Calculated properties

## wurtzite AlN, As_N, charge +2, spin 1, about Cs symmetry, nucleus: Al with 4 N at 1.85 to 2.15 Å, 1 As at 2.49 Å and 3 Al at 2.62 Å, 2.49 Å from the atom with the most spin
DD-PBE0 on HSE06 geometries results
remark: the isotropic part lacks core polarization
²⁷Al isotropic hyperfine coupling constant: -20.7 MHz
axial hyperfine coupling constant b of ²⁷Al with A∥ = a + 2b: 2.23 MHz

## sapphire (Al2O3), W_i, charge +1, spin 1/2, about Ci symmetry, nucleus: Al with 6 O at 1.83 to 1.98 Å, 3.68 Å from the atom with the most spin, mean of 2 alike
PBEsol on HSE06 geometries results
remark: the isotropic part lacks core polarization
²⁷Al isotropic hyperfine coupling constant: 12.7 MHz
axial hyperfine coupling constant b of ²⁷Al with A∥ = a + 2b: 0.90 MHz